First-principles data

* cubic Al1 Sc1 (Pm-3m), dissolved Si, rich limits set by the pure elements or spontaneous vacancies, ignoring other compounds: r²SCAN (remark: this method missed its lab check; this route is in doubt) equilibrium activation energy Q for diffusion via Al vacancies in the Sc-rich limit, measured from its lowest-energy site 2.93 eV, Al-rich equilibrium activation enthalpy of diffusion via V_Al, with its most stable site as the zero of energy 3.91 eV
* Ni2Al3 (P-3m1), dissolved Cu, rich limits set by the pure elements or spontaneous vacancies, ignoring other compounds: r²SCAN (remark: this method missed its lab check; this route is in doubt) equilibrium activation energy Q for diffusion via Al vacancies in the Ni-rich limit, measured from its lowest-energy site 3.20 eV, Al-rich equilibrium activation enthalpy of diffusion via V_Al, with its most stable site as the zero of energy 6.50 eV